Simulation summary

We ran HSE06 on Ba2ZnS2F2 (P-4m2) (remark: with a line 90% as strong at 203 cm⁻¹) and found that its position of the strongest Raman peak (HSE06) is 149 cm-1.
We ran HSE06 on Sr3La2Al2O7(O2)2 (C2/c) and found that its position of the strongest Raman peak (HSE06) is 961 cm-1, its dS/dΩ of the strongest Raman line with ω > 50 cm⁻¹ (HSE06) is 58.7 10⁻⁹ per cm and steradian, its HSE06 Raman efficiency summed over all non-longitudinal modes above 50 cm⁻¹ is 213.1 10⁻⁹ per cm and steradian, its fraction of the total integrated Raman intensity in the strongest peak (HSE06) is 28 % and its highest Γ-point phonon frequency without LO–TO splitting (HSE06) is 961 cm-1.
When KCaHF2 (Pnma) is calculated with HSE06, the position of the strongest Raman peak (HSE06) is 671 cm-1, the dS/dΩ of the strongest Raman line with ω > 50 cm⁻¹ (HSE06) is 3.6 10⁻⁹ per cm and steradian, the HSE06 Raman efficiency summed over all non-longitudinal modes above 50 cm⁻¹ is 13.1 10⁻⁹ per cm and steradian, the fraction of the total integrated Raman intensity in the strongest peak (HSE06) is 28 % and the highest Γ-point phonon frequency without LO–TO splitting (HSE06) is 1219 cm-1.
We ran HSE06 on Cu3PdO4 (Cmmm) (remark: with a line 93% as strong at 683 cm⁻¹) and found that its position of the strongest Raman peak (HSE06) is 343 cm-1.